formula  symmetry  functional  min. optical phonon freq. at Γ (imag. as negative) [cm⁻¹]
In2SnS5  P1  PET-MAD-S 1.6 (machine-learned potential)  43.22
Pb4SnSe2Te3  R3m  MACE-MPA-0 (machine-learned potential)  26.00
FeSc4SeS2  No. 10  SevenNet-l3i5 (machine-learned potential)  46.95
Ti3Cu  Pm-3m  MACE-MPA-0 (machine-learned potential)  128.4